| compound | case | theory | remark | log10 of the reaction probability per collision from the gas (300 °C, if the layer doesn't block it) |
|---|---|---|---|---|
| elementary step Mo((CH3)3CN)2(N(CH3)2)2(ads) → Mo((CH3)3CN)2(N(CH3)2)(ads) + N(CH3)2(ads) on CO-precovered Mo(321) (5.4 CO nm⁻²) | 1.67 nm² cell | harmonic transition-state theory on RPBE//rev-vdW-DF2 | the barrier may be far too high, as the path may not begin at the reactant's lowest pose; may be too fast, as any rise to the separated fragments isn't counted | -34.8 |
| dissociation of adsorbed CH3CH2I into adsorbed C2H5 and I on Ir(111) with 1.9 preadsorbed Cp ligands per nm² | 1.61 nm² cell | harmonic transition-state theory on r2SCAN+rVV10//rev-vdW-DF2 | the same calculation in rev-vdW-DF2 missed its lab check on clean surfaces' barriers; the layer has a lower arrangement that the search missed; any barrier to entering the layer is left out; further bonds break past the saddle | 0.0 |